Calculated properties

At the DFT-PBE level, wurtzite zinc selenide (#186) shows a computed E_gap of 1.18 eV. Experiment gives it a band gap of 2.8 eV (wurtzite). At the DFT-PBEsol level, lithium gallium aluminum germanide (Li2GaAlGe2) (#160) shows a volume of 17.9 Å^3/atom. According to DFT-PBEsol, a 2D sheet of ScTeCl (under an in-plane biaxial strain of +2%) (remark: without LO-TO splitting) has a highest-frequency Γ mode without LO–TO splitting of 287 cm-1. According to r²SCANh, CaMgAsBr (#25) (at 1 GPa) has a computed lowest direct bandgap of 2.228 eV. At the DFT-r2SCAN level, manganese gold antimonide (MnAuSb) (#216) (remark: not the ground state) shows a net spin moment of 1.62 μ_B/atom. At the TPSS level, HfMoCN (#160) shows a DOS within ~0.2 eV of EF of 0.390 states/eV per atom and a mean Fermi speed of 5.107 10⁵ m/s. According to AM05, magnesium bismuth hafnium oxide (MgBi2HfO6) (#146) has a computed E_gap of 2.89 eV. At the DFT-r2SCAN level, W3TaGeSi7 (#8) shows a volume of 13.9 Å^3/atom. At the DFT-PBE level, magnesium plumbide (#225) (+0.75% (001) biaxial strain) shows a volumetric mass density of 5.094 g/cm^3, a mean NN distance of 3.003 Å, a shortest bond length from Pb to its first coordination sphere of 3.003 Å, a maximum distance from Pb to its first-shell neighbors of 3.003 Å and a (001) out-of-plane strain of -0.601 %. Experimentally, unstrained Mg2Pb (antifluorite, Fm-3m) has a density of 5.1 g/cm³. According to AM05, Al4As3Sb (#156) has an average electron effective mass of 0.14 m₀. According to DFT-PBEsol, Cu2Mn2AsSb (P4mm) (remark: not the ground state) has a net spin moment of 1.19 μ_B/atom. At the DFT-HSE06 level, a 2D sheet of SnGeBi4Te8 (uniaxial strain εxx = +2%, x ∥ shortest lattice vector) shows a computed lowest direct bandgap of 1.250 eV. According to DFT-PBEsol, HfGe4SiN8 (#160) has a volume of 10.3 Å^3/atom. According to r²SCAN+rVV10, Ge2HfSnO6 (P4/mmm) has a lowest optical phonon frequency at Γ (imaginary shown as negative) of -244.4 cm-1. According to AM05, Hf5N5O2 (#12) has an E_f of -2.33 eV per atom. At the MACE-MPA-0 (machine-learned potential) level, HfZrSiGe (#51) (remark: doubtful) shows a Debye characteristic temperature from elastic data of 267.9 K.